Computed values

When a C atom (bonded to 2 H and 2 C; one of 2 alike) of intact adsorbed Ru(EtCp)2 on F/a-HfO₂ at 6.7 F atoms nm⁻² (adsorption density 0.84 nm⁻²) is calculated with PBEsol ΔSCF on r2SCAN+rVV10 geometries (remark: not checked against measurements; one small patch, and a learned potential made the glass; the surface is metastable, as it has a lower form), the core-level C 1s binding-energy shift (relative to C bonded to 2 H and 2 C in gaseous Ru(EtCp)2) is -0.28 eV.
We ran r2SCAN ΔSCF on a Hf–C defect pair (Hf_{Al}–C_{O}) in corundum (Al₂O₃) (charge +1, atom: C with 1 O at 1.73 Å, 3 Al at 1.97 to 2.01 Å and 1 Hf at 2.17 Å, part of the defect) (remark: such values missed their lab check; less sure, as charge may have moved towards the hole) and found that its C 1s core-level binding energy shift relative to substitutional C on the Al site in charge state +1 is -8.46 eV and its final-state component of the C 1s CLS (vs. C_Al with q = +1) is -0.67 eV.
When a C atom (in a molecule with no bond to the surface; bonded to 3 H and N; one of 6 alike) of intact adsorbed HfCp(NMe2)3 on α-cristobalite SiO₂ (101) with a trimethylsiloxy grafting density of 2.4 nm⁻² and a surface OH density of 2.4 nm⁻² (adsorption density 0.61 nm⁻²) is calculated with r2SCAN ΔSCF on r2SCAN+rVV10 geometries (remark: not checked against measurements; one of several forms of this termination), the shift in C 1s core-electron binding energy (CEBE) from C coordinated to 3 H and one N in an isolated HfCp(NMe2)3 molecule is -0.75 eV, the initial-state C 1s binding-energy shift vs. C bound to 3 H and N in gas-phase CpHf(NMe2)3 is -0.23 eV and the final-state (relaxation) contribution to the C 1s binding-energy shift vs C bound to 3 H and one N in gaseous CpHf(NMe2)3 is -0.52 eV.
We ran r2SCAN ΔSCF on r2SCAN+rVV10 geometries on a C atom (in C2H5; bonded to 2 H and C, and to Si of the surface) of reacted AlEt3 (split into C4H10AlF (with F from the slab, on F) and C2H5 (on Si)) on (0001) surface of β-Si₃N₄ with 6.0 F/nm² and 6.0 NH/nm² (adsorption density 0.67 nm⁻²) (remark: not checked against measurements; other products may be lower) and found that its carbon 1s core-electron binding energy shift (ΔCEBE) from C bonded to 2 H, C and Al in an isolated Al(C₂H₅)₃ molecule is -0.01 eV, its ΔBE_initial(C 1s) vs. C bonded to 2 H, C and Al in gaseous triethylaluminum is 1.06 eV and its ΔBE_FS of C 1s relative to C bonded to 2 H, C and Al in gaseous TEAl is -1.07 eV.